DFT results

Calculations on Pt$_{8}$In$_{2}$As [P4/mmm] with r2SCAN meta-GGA yield a shear modulus of 67 GPa and a Young's modulus (Y) of 183 GPa.